Calculated properties

Crystal, Symmetry, Case, Method, Remark, Result
4H-carborundum, -, "Cl dopant on a C site (Cl_C), hexagonal C site, spin moment 0 μB in charge state +1 and 1 μB in charge state 0", r²SCAN + one-dimensional multiphonon theory with HSE06 coupling, "the spin is unsure; a lower electronic state was found; the carrier changes its orbital on the way; from an extrapolated curve; near or past the s-wave limit, so it only shows fast capture; such values missed their lab check badly, and real capture can be far faster", "direct multiphonon electron capture cross-section at 300 K, charge state +1 2.6e-13 cm²"
β-Si3N4, P63/m, "interstitial Ag, net spin 1 μB at charge -2 and 0 μB at charge -3", r²SCAN + one-dimensional multiphonon theory with HSE06 coupling, "one charge is never the lowest (negative U); the repulsion is overstated; such values missed their lab check badly, and real capture can be far faster", "direct multiphonon electron capture cross-section at 300 K, charge state -2 5.8e-22 cm²"
monoclinic hafnium(IV) oxide, -, "Se dopant on an O site (Se_O), O sublattice position coordinated by 3 Hf atoms, mean separation 2.08 Å, total spin magnetization 0 μB (charge state 0), 1 μB (charge state -1)", HISS + one-dimensional multiphonon theory with HSE06 coupling, "near or past the s-wave limit, so it only shows fast capture; such values missed their lab check badly, and real capture can be far faster", "direct multiphonon electron capture cross-section at 300 K, charge state 0 7.5e-15 cm²"
wurtzite gallium mononitride, -, "Os dopant on a Ga site (Os_Ga), total magnetic moment 2 μB for q = +3 and 1 μB for q = +2", HSE06 + one-dimensional multiphonon theory, "the repulsion is overstated; such values missed their lab check badly, and real capture can be far faster", "σ_p(T = 300 K) for direct multiphonon capture of a hole at a defect of charge +2 1e-20 cm²; σ_p(T = 150 K) for direct multiphonon capture of a hole at a defect of charge +2 6.2e-22 cm²; σ_p(T = 450 K) for direct multiphonon capture of a hole at a defect of charge +2 3.5e-20 cm²; hole capture coefficient C_p at 300 K by direct multiphonon capture, initial charge state +2 1e-13 cm³/s; activation energy of the hole capture cross section near 300 K for charge state +2 0.09 eV"